| crystal | space group | theory | result |
|---|---|---|---|
| Cs3TaS4 | Pnma | r²SCAN+rVV10 shifted to the HSE06 gap | index of refraction along a at a wavelength of 589 nm 2.07; RI at 589 nm (along b) 2.08; n (E ∥ c, λ = 589 nm) 2.07 |
| RbBi3S5 | Pnma | r²SCAN shifted to the HSE06 gap + spin-orbit coupling | index of refraction along a at a wavelength of 589 nm 3.75; RI at 589 nm (along b) 4.25; n (E ∥ c, λ = 589 nm) 4.04 |
| Rb2SeCl4 | I4/mmm | r²SCAN+rVV10 shifted to the HSE06 gap | index of refraction at 589 nm for light polarized perpendicular to the c-axis 2.03; n (E ∥ c, λ = 589 nm) 1.59 |
| SrMgI4 | P2/m | r²SCAN+rVV10 shifted to the HSE06 gap | index of refraction at 589 nm approximately perpendicular to the bc-plane 2.01; RI at 589 nm (along b) 2.04; n at 589 nm along the indicatrix axis 9° from the crystallographic c axis 2.05 |
| Rb3ScNp2O9 | P-3m1 | r²SCAN shifted to the HSE06 gap | index of refraction at 589 nm for light polarized perpendicular to the c-axis 2.24; n (E ∥ c, λ = 589 nm) 2.25 |
| SrFe3(P2O7)2 | P21/c | r²SCAN+U shifted to the HSE06 gap | RI at 589 nm (along b) 1.71; index of refraction at 589 nm approximately perpendicular to the bc-plane 1.72; n at 589 nm along the indicatrix axis 8° from the crystallographic c axis 1.73 |
| Na4ZnP2 | R-3m | r²SCAN+rVV10 shifted to the HSE06 gap | index of refraction at 589 nm for light polarized perpendicular to the c-axis 2.42; n (E ∥ c, λ = 589 nm) 3.20 |
| PaV(PO4)2 | P-3m1 | r²SCAN+U shifted to the HSE06 gap | index of refraction at 589 nm for light polarized perpendicular to the c-axis 1.82; n (E ∥ c, λ = 589 nm) 2.51 |